* reaction Al(acac)Cl2* → AlCl2* + acac* on Al-terminated θ-CuAl2(001), acac: acetylacetonate: rev-vdW-DF2 (remark: this method missed its lab check; an adsorbate has partly split; DFT didn't follow the whole path) forward barrier E_a,fwd, referenced to the adsorbed reactant 1.02 eV
* reaction CH* → C* + H* on Ni/Si-terminated NiSi(111) precovered with 7.8 Si per nm², cell cross-section 1.16 nm^2: RPBE//rev-vdW-DF2 (remark: the surface itself rearranges) forward barrier E_a,fwd, referenced to the adsorbed reactant 2.12 eV, transition-state energy relative to the separately adsorbed products 1.50 eV